First-principles data

Crystal, System, Functional, Shortest bond from adsorbate N to surface Hf [Å], Shortest bond from adsorbate Ta to surface O [Å], Largest change in Ta-N bond length on adsorption [Å], Largest change in C-N bond length on adsorption [Å], Largest change in C-H bond length on adsorption [Å]
Ta(NtBu)(NEt2)3 adsorbed on bare monoclinic HfO2(-111), "adsorbed as the whole molecule, 0.57 per square nanometre", r2SCAN+rVV10, 2.35, 2.20, 0.229, 0.031, -0.015